Computed values

At the DFT-PBEsol level, the band of the Si-O stretch of OH bonded to Si (mixed with the motion of the slab's own bonds; 2 modes per cell) at the reacting site before the step O-HfCl3* + tBuOH → O-HfCl2(OtBu)* + HCl (earlier: HfCl4 binds at O-H and loses Cl as HCl) on low-cristobalite SiO2(101) (single-silanol coverage: 4.9 nm⁻²) (simulation cell of 1.6 nm²) shows a d_avg of the bonds involved in the stretching mode of 1.623 Å.